DFT results

NbTi2Te6 in C2/m, sheet, 1 layer
functional: rev-vdW-DF2
near-Fermi-level density of states (DOS, window half-width ≈ 0.2 eV): 0.652 states/eV per atom

BaPb2F5I in P4/nmm
functional: r2SCAN meta-GGA
computed lowest direct band-gap energy E_dir: 3.670 eV

NbW2MoB4 in Amm2, neutral W vacancy, 24 atoms per supercell, pure elements as reference
functional: MS-PBEl
remark: doubtful: it includes the strain energy of another functional's geometry
energy of formation: 2.08 eV

Ag12Sn2BiSb in I4/mmm
functional: r2SCAN meta-GGA
mean atomic volume: 19.3 A^3/atom

HfWSi in Pnma
functional: r2SCAN meta-GGA
heat of formation: -0.66 eV atom⁻¹

KAuCl2 in C2/m, (100) surface, 8.1 Å film
functional: GAM
IP: 6.47 eV

ordered CdS0.2Te0.8 in Cm, (010) slab, thickness t = 4.5 Å
functional: r2SCAN meta-GGA
computed lowest direct band-gap energy E_dir: 2.416 eV

Mg2ZnHgSe2Te2 in Amm2
functional: HSE06 hybrid DFT
computed E_gap: 1.68 eV

Zr5Ti4Ir4 in I4/m, (101) surface, 4.0 Å film
functional: MS1
near-Fermi-level density of states (DOS, window half-width ≈ 0.2 eV): 1.156 states/eV per atom

BaMgCu2 in R-3m, (11-20) slab, thickness t = 9.0 Å
functional: DFT-LDA
remark: doubtful: it includes the strain energy of another functional's geometry
surface energy γ: 0.80 J m⁻²

Pb4SSe2Te in R3m, (11-20) slab, thickness t = 10.8 Å
functional: optPBE-vdW
remark: doubtful: it includes the strain energy of another functional's geometry
surface energy γ: 0.50 J m⁻²

TiNb4Ge3 in I4/mcm, (101) surface, 11.2 Å film
functional: PET-OMAD-S (machine-learned potential)
surface energy γ: 2.00 J m⁻²

Y6GaSn2 in P-62m
functional: r2SCAN meta-GGA
near-Fermi-level density of states (DOS, window half-width ≈ 0.2 eV): 1.352 states/eV per atom

HfZrSn2S8 in I-4m2, (100) surface, 4.2 Å film
functional: DFT (PBEsol)
IP: 5.83 eV

Au3Zn5Cu3 in Cm
functional: DFT (PBEsol)
near-Fermi-level density of states (DOS, window half-width ≈ 0.4 eV): 0.262 states/eV per atom
mixing enthalpy with respect to C2/m Au3Cu8 and C2/m Au3Zn8: -53.27 meV per atom

4Hb-TaS2 in P63/mmc, sheet, 2 layers
functional: DFT-LDA
computed E_gap: 0.00 eV

Ti2CSb in R-3m
functional: HSE06 hybrid DFT
near-Fermi-level density of states (DOS, window half-width ≈ 0.4 eV): 0.632 states/eV per atom

V2MoWO10 in P-4
functional: DFT (PBEsol)
power reflection coefficient at 589 nm: 15.66 %
refractive index at 589 nm: 2.217
extinction coefficient k at 589 nm: 0.406
refractive index at 193 nm: 1.625
extinction coefficient k at 193 nm: 1.134

sodium hexafluorostannate(IV) in P-31m, neutral Sn antisite on the Na site, 27 atoms per supercell, pure elements as reference
functional: HSE06 hybrid DFT
remark: doubtful: it includes the strain energy of another functional's geometry
energy of formation: 5.71 eV

OsRuP4 in P2/m, Co on the Ru site, 1/8 substitution
functional: r²SCAN+rVV10
total spin moment m_s of the cell: 1 μ_B
highest spin magnetic moment among all atomic sites: 0.780 μ_B

RuNiGe4 in I4/mcm
functional: HSE06 hybrid DFT
heat of formation: -0.19 eV atom⁻¹

Ba2SrCr2O8 in R3m, N substituting for O (site 1 of 4), 1 in 16
functional: r2SCAN meta-GGA
lattice constant a: 5.678 Å
length of lattice vector c: 21.00 Å
mean distance between the dopant and the closest atom: 1.605 Å
relative change in mean atomic volume: 0.093 %

Sc4GaGeC2 in P-6m2, (11-20) slab, thickness t = 8.2 Å
functional: r²SCAN+SOC
remark: doubtful: it includes the strain energy of another functional's geometry
surface energy γ: 1.43 J m⁻²

CaIrIn2 in Cmcm
functional: HSE06 hybrid DFT
remark: doubtful: it includes the strain energy of another functional's geometry
heat of formation: -0.53 eV atom⁻¹

HfTaC2 in P4/nmm, (110) slab, thickness t = 4.5 Å
functional: r2SCAN meta-GGA
near-Fermi-level density of states (DOS, window half-width ≈ 0.2 eV): 0.298 states/eV per atom

La8Ge5Bi in I-4, neutral Ge vacancy (site 1 of 2), simulation box of 28 atoms
functional: rev-vdW-DF2
near-Fermi-level density of states (DOS, window half-width ≈ 0.4 eV): 0.869 states/eV per atom

Mg2Pt5Au in Pbam, neutral Pt vacancy (site 2 of 3), 32 atoms per supercell, pure elements as reference
functional: DFT-LDA
remark: doubtful: it includes the strain energy of another functional's geometry
energy of formation: 2.06 eV

Cs2VOF5 in I4mm, (100) surface, 9.3 Å film
functional: optPBE-vdW
computed lowest direct band-gap energy E_dir: 2.559 eV

TaWMo2P4 in P3m1, (11-20) slab, thickness t = 8.1 Å
functional: vdW-DF3-opt1
computed E_gap: 0.00 eV

ordered Sn0.1875Si0.3125Ge0.5 in Pm, Al on the Si site (site 3 of 5), 1/10 substitution
functional: r²SCAN+rVV10
substitution energy E_sub: -0.09 eV

Ru8PbB9 in Cc, middle impurity pair
functional: HSE12+SOC
remark: doubtful: it includes the strain energy of another functional's geometry
pair binding energy (negative = bound): 0.152 eV

lithium titanium pyrophosphate in P2_1, Si on the P site (site 2 of 2), 1/8 substitution
functional: DFT (PBEsol)
remark: doubtful: the cell isn't fully relaxed
substitution energy E_sub: -2.46 eV